DFT results

When Au5Sn in R32 is calculated with optPBE-vdW, the density of electronic states g(E) within roughly 0.2 eV on either side of the Fermi level is 0.274 states/eV per atom.
When a (110) film of MgZrZn2 (about 12 Å thick, with Li for the outermost Mg) is calculated with HSE, the density of electronic states g(E) within roughly 0.2 eV on either side of the Fermi level is 0.477 states/eV per atom.
When FeCo3Ni3 (11-20) in R3m, #160 (3.7 Å film) is calculated with GGA-PBEsol, the density of electronic states g(E) within roughly 0.2 eV on either side of the Fermi level is 1.470 states/eV per atom, the electron spin polarization in an energy window around E_F is -74.13 % and the largest atomic spin magnetic moment is 2.894 μ_B.
We ran HISS on Ta3Te4 (0001) in P63/m, #176 (3.6 Å film) and found that its density of electronic states g(E) within roughly 0.2 eV on either side of the Fermi level is 0.574 states/eV per atom.
We ran r²SCAN on ScAlGe in Cmcm, #63 and found that its density of electronic states g(E) within roughly 0.2 eV on either side of the Fermi level is 0.283 states/eV per atom.
When the (110) surface of WCo2Al in P4/mmm (9.6 Å film) is calculated with SOGGA, the density of electronic states g(E) within roughly 0.2 eV on either side of the Fermi level is 0.793 states/eV per atom.
We ran r²SCAN+SOC on BaPdGe2 in R-3m and found that its density of electronic states g(E) within roughly 0.2 eV on either side of the Fermi level is 0.342 states/eV per atom and its average Fermi velocity is 5.772 10⁵ m/s.
When BaZn2Al in R-3m, #166 is calculated with HSE12s, the density of electronic states g(E) within roughly 0.2 eV on either side of the Fermi level is 0.543 states/eV per atom and the average Fermi velocity is 5.803 10⁵ m/s.
We ran TM on a 2D sheet of HfMoSn3Se10 in Cm, #8 (1 layer) and found that its density of electronic states g(E) within roughly 0.2 eV on either side of the Fermi level is 0.263 states/eV per atom.
We ran HSE on the (110) surface of Hf4CuZn3 in P4/mmm (9.1 Å film) and found that its density of electronic states g(E) within roughly 0.2 eV on either side of the Fermi level is 0.701 states/eV per atom.
We ran r²SCAN on W8Cr (100) in I4/mmm, #139 (9.4 Å film) and found that its density of electronic states g(E) within roughly 0.2 eV on either side of the Fermi level is 0.713 states/eV per atom.
When the (10-10) surface of Ti5Ta in P-62m (8.7 Å film) is calculated with GGA-PBEsol (remark: doubtful: the cells may differ in a second way, such as a distortion that only some of them made, so their differences needn't come from the stated change), the density of electronic states g(E) within roughly 0.2 eV on either side of the Fermi level is 1.702 states/eV per atom.
We ran DFT-LDA on Ba3Mg2 (101) in P4/mmm, #123 (8.4 Å film) (remark: doubtful) and found that its density of electronic states g(E) within roughly 0.2 eV on either side of the Fermi level is 1.276 states/eV per atom.
We ran HSEsol on the (100) surface of Sr2Pt4Si3 in I-4m2 (8.3 Å film) and found that its density of electronic states g(E) within roughly 0.2 eV on either side of the Fermi level is 0.438 states/eV per atom.
We ran HISS on Au2Ag (100) in Pnma, #62 (8.7 Å film) (remark: doubtful) and found that its density of electronic states g(E) within roughly 0.2 eV on either side of the Fermi level is 0.237 states/eV per atom.
When YScAsTe (11-20) in R3m, #160 (10.0 Å film) is calculated with r²SCAN+D3(BJ)-ATM, the density of electronic states g(E) within roughly 0.2 eV on either side of the Fermi level is 0.329 states/eV per atom.
When the (101) surface of BaCo2Si2 in I4/mmm (11.1 Å film) is calculated with v2-sregTM, the density of electronic states g(E) within roughly 0.2 eV on either side of the Fermi level is 0.475 states/eV per atom.
We ran HSE on Hf2CuGe2 (100) in C2/m, #12 (8.9 Å film) and found that its density of electronic states g(E) within roughly 0.2 eV on either side of the Fermi level is 0.449 states/eV per atom.
We ran TASK on CrRh3 in I4/mmm, #139 and found that its density of electronic states g(E) within roughly 0.2 eV on either side of the Fermi level is 1.012 states/eV per atom, its average Fermi velocity is 4.064 10⁵ m/s, its electron spin polarization in an energy window around E_F is 16.62 % and its largest atomic spin magnetic moment is 3.379 μ_B.
When Hf5MnRh4 (101) in P4/mmm, #123 (9.4 Å film) is calculated with HSEsol (remark: doubtful), the density of electronic states g(E) within roughly 0.2 eV on either side of the Fermi level is 0.574 states/eV per atom.
We ran r²SCAN+rVV10 on Ni2CuIn2 (11-20) in P3m1, #156 (8.4 Å film) and found that its density of electronic states g(E) within roughly 0.2 eV on either side of the Fermi level is 0.593 states/eV per atom.
When In5Bi (10-10) in R32, #155 (6.6 Å film) is calculated with r²SCAN (remark: doubtful: the cells may differ in a second way, such as a distortion that only some of them made, so their differences needn't come from the stated change), the density of electronic states g(E) within roughly 0.2 eV on either side of the Fermi level is 0.389 states/eV per atom.
We ran TM on the (010) surface of InGaAlSb3 in Amm2 (8.7 Å film) and found that its density of electronic states g(E) within roughly 0.2 eV on either side of the Fermi level is 0.328 states/eV per atom.
When Zr3CoNi2Al3 (10-10) in P-62m, #189 (17.6 Å film) is calculated with MS-B86bl, the density of electronic states g(E) within roughly 0.2 eV on either side of the Fermi level is 0.759 states/eV per atom.
We ran r²SCAN on the (100) surface of Sr2Ca2Mg in I4/mmm (8.3 Å film) and found that its density of electronic states g(E) within roughly 0.2 eV on either side of the Fermi level is 1.326 states/eV per atom.
We ran N12 on Mo2C in Pnnm, #58 and found that its density of electronic states g(E) within roughly 0.2 eV on either side of the Fermi level is 0.582 states/eV per atom.
When YRh2B2C (100) in I4/mmm, #139 (5.6 Å film) is calculated with GGA-PBEsol, the density of electronic states g(E) within roughly 0.2 eV on either side of the Fermi level is 0.392 states/eV per atom.
When CoPt3Ni2 (010) in Cmmm, #65 (11.4 Å film) is calculated with WC, the density of electronic states g(E) within roughly 0.2 eV on either side of the Fermi level is 1.304 states/eV per atom, the electron spin polarization in an energy window around E_F is -57.33 % and the largest atomic spin magnetic moment is 2.046 μ_B.
When TiRu6Al5 (010) in Cmmm, #65 (19.0 Å film) is calculated with optPBE-vdW, the density of electronic states g(E) within roughly 0.2 eV on either side of the Fermi level is 0.806 states/eV per atom.
We ran GGA-PBEsol on a (100) film of Ca2MgPt2 (about 9 Å thick) (remark: doubtful) and found that its density of electronic states g(E) within roughly 0.2 eV on either side of the Fermi level is 0.445 states/eV per atom.
We ran HISS+SOC on RuGeSi (001) in P4/nmm, #129 (10.7 Å film) (remark: doubtful) and found that its density of electronic states g(E) within roughly 0.2 eV on either side of the Fermi level is 0.241 states/eV per atom.
When a (100) slab of SrPd2Sb2 (about 14 Å thick, with Ni for the outermost Pd) is calculated with HSE, the density of electronic states g(E) within roughly 0.2 eV on either side of the Fermi level is 0.379 states/eV per atom.